Calculated properties

| formula | symmetry | system | functional | remark | VBM depth below vacuum [eV] | experimental value |
|---|---|---|---|---|---|---|
| HgS (100) surface | P42/mnm, #136 | 14.3 Å film | LDA | - | 5.68 | HgS (phase not stated): ionisation energy = 5.9 eV (photoelectric threshold) |
| Y2Ge3N4O3 | - | thin film exposing the (100) face, about 8 Å thick (on the ordered crystal's own axes), with P for the outermost N | MS-B86bl | - | 5.35 | - |
| V2AgO6 | P-1 | (100) surface, 6.9 Å film | r2SCAN | doubtful | 6.88 | - |
| MnSn4Te5 (110) surface | I4, #79 | 13.8 Å film | r²SCAN+rVV10 | not the ground state | 4.44 | - |